DFT results

loss of one Cl atom from adsorbed TaCl4 to the surface, forming TaCl3* and Cl*, on Si-terminated TaSi2(10-12); harmonic transition-state theory on r2SCAN+rVV10//rev-vdW-DF2 (remark: the same calculation in rev-vdW-DF2 missed its lab check on barriers); log10 k_f(200 °C) in s⁻¹ 12.3; log10 k_f(300 °C) in s⁻¹ 12.3; log10 k_f(400 °C) in s⁻¹ 12.3
H loss from SiH2N(C(CH3)(NCH3))(CH3)* to give SiHN(C(CH3)(NCH3))(CH3)* + H* on the Ru/Si-terminated (110) facet of RuSi (CsCl prototype); harmonic transition-state theory on optB88-vdW//rev-vdW-DF2 (remark: the same calculation in rev-vdW-DF2 missed its lab check on barriers); log10 k_f(200 °C) in s⁻¹ 9.1; log10 k_f(300 °C) in s⁻¹ 9.9; log10 k_f(400 °C) in s⁻¹ 10.5; log₁₀(k_−1/s⁻¹), reverse step, per site with θ = 1 for each reacting adsorbate, T = 300 °C 10.8
the reaction CH2NH* → CH2* + NH* on Si-terminated NbSi2(10-12); harmonic transition-state theory on RPBE//rev-vdW-DF2 (remark: the surface itself rearranges); log10 k_f(200 °C) in s⁻¹ 3.0; log10 k_f(300 °C) in s⁻¹ 4.8; log10 k_f(400 °C) in s⁻¹ 6.1; log₁₀(k_−1/s⁻¹), reverse step, per site with θ = 1 for each reacting adsorbate, T = 300 °C -4.2; base-10 logarithm of the reactive sticking coefficient at 300 °C -3.8
loss of one H atom from adsorbed SiH2CH2CHCH2 to the surface, forming SiHCH2CHCH2* and H*, on Si-terminated NiSi2(111); harmonic transition-state theory on rev-vdW-DF2 (remark: this method missed its lab check on barriers; the saddle is mainly another motion than the bond's breaking); log10 k_f(200 °C) in s⁻¹ 6.3; log10 k_f(300 °C) in s⁻¹ 7.4; log10 k_f(400 °C) in s⁻¹ 8.2; log₁₀(k_−1/s⁻¹), reverse step, per site with θ = 1 for each reacting adsorbate, T = 300 °C 5.6
step Ta(CH3)2* + H* → Ta(CH3)* + CH4* on Al3Ta(110) with Al termination; harmonic transition-state theory on rev-vdW-DF2 (remark: this method missed its lab check on barriers; a lower minimum lies just before the saddle); common logarithm of the rate constant of the forward reaction in s⁻¹ per site, at 200 °C and unit coverages 4.2; common logarithm of the rate constant of the forward reaction in s⁻¹ per site, at 300 °C and unit coverages 5.7; common logarithm of the rate constant of the forward reaction in s⁻¹ per site, at 400 °C and unit coverages 6.7
BOH* dissociation to OH* + B* at the (321) surface of molybdenum; harmonic transition-state theory on RPBE//rev-vdW-DF2; log10 k_f(200 °C) in s⁻¹ 5.9; log10 k_f(300 °C) in s⁻¹ 7.1; log10 k_f(400 °C) in s⁻¹ 8.0; log₁₀(k_−1/s⁻¹), reverse step, per site with θ = 1 for each reacting adsorbate, T = 300 °C 3.8
reaction Ti(CH3)CpCl2* → TiCpCl2* + CH3* on Al-terminated γ-TiAl(110); harmonic transition-state theory on rev-vdW-DF2 (remark: this method missed its lab check on barriers; the barrier may be far too high, as the path may not begin at the reactant's lowest pose; DFT didn't follow the whole path); log10 k_f(200 °C) in s⁻¹ 6.2; log10 k_f(300 °C) in s⁻¹ 7.4; log10 k_f(400 °C) in s⁻¹ 8.2; log₁₀(k_−1/s⁻¹), reverse step, per site with θ = 1 for each reacting adsorbate, T = 300 °C 1.7
dissociation of adsorbed CH2CHCH2 into adsorbed CH2CHCH and an adsorbed H atom on Si-terminated PtSi(011) (axes b < a < c); harmonic transition-state theory on r2SCAN+rVV10//rev-vdW-DF2 (remark: the same calculation in rev-vdW-DF2 missed its lab check on barriers); log10 k_f(200 °C) in s⁻¹ 2.3; log10 k_f(300 °C) in s⁻¹ 4.2; log10 k_f(400 °C) in s⁻¹ 5.6; log₁₀(k_−1/s⁻¹), reverse step, per site with θ = 1 for each reacting adsorbate, T = 300 °C -1.3